Q: What does PBEsol on HSE06 geometries give for a Cl–F defect pair (ClO–FO) in monoclinic zirconia (charge +1, spin 1/2, on the O site with 3 Zr at a mean 2.09 Å and the O site with 3 Zr at a mean 2.09 Å, about C1 symmetry, nucleus: Zr with 7 O at 2.05 to 2.26 Å, 3.23 Å from the atom with the most spin) (remark: hardly checked against measurements for such a metal; much of the isotropic part may be the PAW potential's error; the isotropic part is numerically unsure by about 3 MHz; the orbital term is left out, and may be large; the isotropic part lacks core polarization)?
A: The isotropic ⁹¹Zr hyperfine coupling a is 5.91 MHz.

Task: estimate the DD-PBE0 on HSE06 geometries result for a F–Y defect pair (FO–YZr) in HZO (Pc, monoclinic) (polar orthorhombic phase, Hf and Zr in alternate (001) planes, charge +1, spin 1/2, on the O site with 1 Hf and 2 Zr at a mean 2.11 Å, about C1 symmetry, nucleus: Zr with 7 O at 1.99 to 2.27 Å, 3.11 Å from the atom with the most spin) (remark: a lower, rearranged state exists; the isotropic part is numerically unsure by about 3 MHz; the isotropic part lacks core polarization).
Answer: isotropic ⁹¹Zr hyperfine coupling a 2.40 MHz